{"formula": "C4H8Cl4NOP", "sg": "P2_1/c, #14", "xc": "r2SCAN+rVV10", "nearest neighbours (C–H) [Å]": 1.09, "nearest neighbours (C–N) [Å]": 1.47, "nearest neighbours (P–O) [Å]": 1.47, "nearest neighbours (C–Cl) [Å]": 1.79, "nearest neighbours (P–Cl) [Å]": 2.03}
{"formula": "RbIrTe2", "sg": "R-3m", "xc": "r2SCAN+rVV10", "computed least direct gap with spin-orbit coupling [eV]": 1.07}
{"formula": "Gd2B4O9", "sg": "P-1", "xc": "r2SCAN", "volume [Å³ per atom]": 9.5}
{"formula": "La2Ir3PdGe4", "sg": "P-4m2, #115", "xc": "r2SCAN", "permittivity at 633 nm (ε1)": -2.8, "permittivity at 633 nm (ε2)": 12}
{"formula": "Cs2PuI6", "sg": "Fm-3m, #225", "xc": "r2SCAN+U", "mean Bader charge (Cs) [e]": 0.87, "mean Bader charge (Pu) [e]": 1.86, "mean Bader charge (I) [e]": -0.60}
{"formula": "NiAuS2", "sg": "R-3m, #166", "xc": "r2SCAN", "largest spin moment within a sphere [μB]": 0.81}
{"formula": "(ClO2)RuF6", "sg": "P2/c, #13", "xc": "r2SCAN+rVV10", "bulk modulus [GPa]": 19}
{"formula": "Ta2RhPt", "sg": "P4/mmm, #123", "xc": "r2SCAN", "plasma frequency [eV]": 6.84, "rms Fermi velocity [×10⁵ m/s]": 6.77, "resistivity times mean free path [×10⁻¹⁶ Ω m²]": 7.57, "lowest plasma frequency [eV]": 6.75, "highest plasma frequency [eV]": 7.03, "resistivity times mean free path along best axis [×10⁻¹⁶ Ω m²]": 7.55}